{"formula": "[CH3][N]1[Si]2[N]([CH3])[C]12[CH3] adsorbed on Ni/Si-terminated NiSi(010) (axes b < a < c)", "xc": "rev-vdW-DF2", "shortest Si–Ni bond length between adsorbate and surface [Å]": 2.23, "shortest Si-Si bond length at the adsorbate/surface interface [Å]": 2.37, "max. C-N bond length (adsorbate) [Å]": 1.44, "max. N-Si bond length (adsorbate) [Å]": 1.89, "Si–C bond distance in the adsorbate [Å]": 2.34, "intra-adsorbate C–C bond length [Å]": 1.49}